r2SCAN meta-GGA predicts that ZrCO4 [I41/amd] has a hole effective mass (harmonic mean over directions) of 2.199 mₑ.
DFT (PBE) predicts that KBr (potassium bromide) [Pm-3m] has a theoretical direct gap Eg,dir of 4.167 eV. Experiment gives KBr (Fm-3m) a band gap of 7.4 eV.